DFT results

According to r²SCAN+rVV10 with HSE06 band edges, a TiC (100)/As2Te3 (001) stack (remark: this method failed a lab check: a barrier's change between two metals on one substrate) has an n-type Schottky barrier of 0.41 eV and a p-type Schottky barrier of 0.26 eV.
At the r²SCAN+rVV10 level, TaTe4 (110) on top of MnAs (10-10) shows a W_sep of 0.69 J m⁻², a shortest interatomic distance across the interface of 2.65 angstrom and a work function of TaTe4 minus that of MnAs of -0.96 eV.
According to r²SCAN+rVV10, the Re (10-10)/monolayer α-In2Se3 (tetrahedral In down) junction (remark: the sheet didn't stay whole) has an unrelaxed W_sep of 4.596 J m⁻², a height of the monolayer above the substrate surface of 1.80 angstrom, a WF of the contact of 4.823 eV and a vacuum level shift on adding the 2D layer of 0.293 eV.
According to r²SCAN+rVV10, Cu3Al (001) on top of LiB3O5 (210) (remark: this method failed a lab check: work of separation) has a W_sep of 0.71 J m⁻².
At the r²SCAN+rVV10 level, Pd (111) on top of AgInSe2 (101) (remark: this method failed a lab check: work of separation) shows a W_sep of 1.96 J m⁻².
At the r2SCAN meta-GGA level, H interstitial at the interface between Ti3SiC2(0001) and 4H-SiC(0001) (sheet concentration of 3.05×10¹⁴ atoms/cm²) (remark: a nearly equal site gives another shift; the cell has a built-in field; an idealized interface; this method failed its lab check on Si and Ge) shows an n-type SBH of 0.78 eV and a Schottky barrier height to p-type material, φBp of 1.82 eV.
According to HSE06+SOC, the Mg0.9375Hg0.0625S/Ge heterojunction, strained to Ge (110) (remark: this method failed a lab check: barrier for electrons) has an electron barrier from Mg0.9375Hg0.0625S into Ge of -0.162 eV.
According to a dielectric-dependent hybrid+SOC, the β-Ga1.25Al0.75O3/β-Al1.25In0.25Ga0.5O3 heterojunction, strained to β-Ga1.25Al0.75O3 (001) (remark: this method failed a lab check: barrier for holes) has a hole barrier from β-Ga1.25Al0.75O3 into β-Al1.25In0.25Ga0.5O3 of 0.129 eV.
According to r²SCAN+rVV10, monoclinic HfO2 (11-1) on top of hexagonal CdS (10-10) has a W_sep of 0.74 J m⁻², a shortest interatomic distance across the interface of 2.35 angstrom and an interface dipole (ID) of -0.51 eV.
At the r²SCAN+rVV10 level, R-3 CrCl3(0001) on P63/mmc GaS(0001) shows a W_sep of 0.23 J m⁻², a shortest interatomic distance across the interface of 3.71 angstrom and an interface dipole (ID) of -0.04 eV.
At the r²SCAN+rVV10 with HSE06 band edges level, a MnAs (10-10)/MgF2 (100) stack (remark: this method failed a lab check: a barrier's change between two metals on one substrate) shows an n-type Schottky barrier of 3.11 eV and a p-type Schottky barrier of 6.52 eV.
At the r²SCAN+rVV10 level, Cd(0001) on Nb-ended NbB2(0001) (aluminium diboride structure) shows a W_sep of 3.18 J m⁻², an equilibrium contact angle of 0 ° and an interfacial spacing d of 2.42 angstrom.
At the r²SCAN with hybrid band edges level, the interface between amorphous Ta0.8Mg0.2O2.2 and Si (remark: a learned potential made the glass; this method failed its lab check) shows a ΔEc (Ta0.8Mg0.2O2.2 relative to Si) of 0.893 eV and a ΔEv (barrier for holes) of 3.902 eV.
According to r²SCAN+rVV10 with HSE06 band edges, monoclinic Ga2O3 (100) covered by hexagonal BN (0001) has a hole barrier from BN into Ga2O3 of 1.41 eV and an electron barrier from Ga2O3 into BN of 2.76 eV.
At the r2SCAN meta-GGA level, nickel substitution for titanium at the TiSi(111)/Si(001) interface (sheet concentration of 1.12×10¹⁴ atoms/cm²) (remark: another sort of site lies lower; an idealized interface; this method failed its lab check) shows a segregation energy from bulk TiSi of -0.97 eV and a ΔSBH for electrons (doped − undoped) of 0.01 eV.
According to r²SCAN+rVV10, PrMg2 (111) on top of BaAu2O4 (100) has a shortest interatomic distance across the interface of 1.93 angstrom.
At the r2SCAN meta-GGA level, C49-TiSi2(010) contact on Si0.5Ge0.5(001) with In at the Ge or Si site of the interface (sheet concentration of 0.81×10¹⁴ atoms/cm²) (remark: a nearly equal site gives another shift; an idealized interface; this method failed its lab check) shows a segregation energy from bulk Si0.5Ge0.5 of -0.96 eV and an interface segregation energy relative to bulk C49-TiSi2 of -1.34 eV.
According to r2SCAN meta-GGA, crystalline Pd3Zr on amorphous HfSiO4 with 4.5 O/nm² between them (remark: a learned potential made the glass; this method failed its lab check) has an effective workfunction Φ_eff of 4.915 eV.
According to r²SCAN+rVV10, Na (110) in contact with graphite-structured C (0001) has an interfacial spacing d of 2.75 angstrom.
According to r2SCAN meta-GGA, the Ga3Si/amorphous HfO2 interface (remark: a learned potential made the glass; this method failed a lab check: effective work function on HfO₂) has an effective workfunction Φ_eff of 3.895 eV.
According to r²SCAN+rVV10, Nb4AlC3 (0001) on top of rhombohedral Al2O3 (0001) has a shortest interatomic distance across the interface of 2.61 angstrom and an interface dipole (ID) of 1.12 eV.
According to HSE06+SOC, the GaSb/AlSb0.5As0.5 heterojunction, strained to GaSb (001) has an electron barrier from GaSb into AlSb0.5As0.5 of 0.116 eV, a hole barrier from GaSb into AlSb0.5As0.5 of 0.614 eV, a computed bandgap of GaSb of 0.589 eV and a computed bandgap of AlSb0.5As0.5 of 1.320 eV.
At the r²SCAN+rVV10 level, the NiAl (110)/monolayer SnSe junction shows an unrelaxed W_sep of 1.092 J m⁻², a height of the monolayer above the substrate surface of 2.52 angstrom, a WF of the contact of 4.895 eV and a vacuum level shift on adding the 2D layer of -0.543 eV.
At the r²SCAN with HSE06 band edges level, a Rh contact to CdS (000-1) (remark: this method failed a lab check: a barrier's change between two contacts on one III–V crystal; this method failed a lab check: a barrier's change between two nitrides or other such compounds on Si or Ge) shows an n-type Schottky barrier of 0.74 eV and a p-type Schottky barrier of 1.42 eV. As measured, Rh on CdS has a Schottky barrier for electrons of 0.75 eV (n-type, in hydrogen atmosphere).